DFT results

Compound  Symmetry  System  Method  Remark  Result
Cu2CdSnTe3S  Cm  (010) surface, ending in Cu over 2 Te and, on the other side, ending in CdSnTeS over Cu  r2SCAN+rVV10  -  mean surface energy 0.51 J/m²; mean tensile surface stress averaged over directions 0.8 N/m
CdSbS2Cl  Pnma  Sm on Cd's site, in the growth that favours it most  r2SCAN with HSE06 band edges  -  formation energy with Fermi level at valence band top (charge +1) -0.57 eV; formation energy with Fermi level at valence band top (charge 0) 1.82 eV
SrBi2Ta2O9  Aea2, no. 41  V_O, site 4a at 0 0 0.49, in the growth that favours it most  r2SCAN with HSE06 band edges  further charges may be stable; By its imaginary polar vibration the perfect crystal would distort at 0 K, and these numbers are for the undistorted form  formation energy with Fermi level at valence band top (charge +2) -4.03 eV; formation energy with Fermi level at valence band top (charge +1) -0.34 eV; formation energy with Fermi level at valence band top (charge 0) 3.36 eV
ZrO1.5S0.5  P21/c, no. 14  configurationally random alloy  DFT-r2SCAN  The cell didn't keep the structure that is given, since its atoms moved up to 1.5 Å from their sites, so its values are those of a distorted form  mixing energy 166.5 meV/atom; interaction parameter 1.332 eV per shared site; density 5.06 g/cm³; volume above Vegard's law 4.6 %
Y(SeO3)F  P21/m, no. 11  C_O, site 2e at 0.08 0.25 0.48  r2SCAN with HSE06 band edges  further charges may be stable  unpaired electrons (charge +1) 1; unpaired electrons (charge 0) 0.00; unpaired electrons (charge -2) 0.00
YWN3  C2/c, no. 15  N_W  r2SCAN with HSE06 band edges  -  transition level above valence band (0/-1) 1.23 eV; transition level below conduction band (0/-1) 2.15 eV
ScAg4  I4/m, no. 87  V_Sc (q = 0), Sc-rich  DFT-r2SCAN  -  unrelaxed formation energy 2.28 eV; change of net moment 0.0 μB
KSb(PO4)2  R-3, no. 148  pair of K_Sb and Sb_K antisite defects, charge: 0  DFT-r2SCAN  -  energy to exchange two nearby atoms 6.62 eV